First-principles data

| crystal | system | method | remark | result |
|---|---|---|---|---|
| a 4-atom Re cluster on Rh(111) | lowest flat-lying form | DFT-PBEsol | - | closest Re···Re contact within the cluster 2.39 Å; closest contact with a surface Rh atom 2.45 Å; qB(cluster) 0.95 e; cluster net spin magnetic moment from Hirshfeld analysis 0.0 μB; energy to detach the cluster from the support with its shape held frozen (positive if bound) 14.87 eV |
| Re_3 on β-Si3N4(10-10) (4.5 NH2 nm⁻² and 4.5 NH nm⁻²) | lowest heaped or upright form | r2SCAN+rVV10 | may include a change of the surface itself | closest Re···Re contact within the cluster 2.21 Å; closest contact with a surface N atom 2.17 Å; qB(cluster) 0.01 e; cluster net spin magnetic moment from Hirshfeld analysis 1.0 μB; energy to detach the cluster from the support with its shape held frozen (positive if bound) 3.77 eV |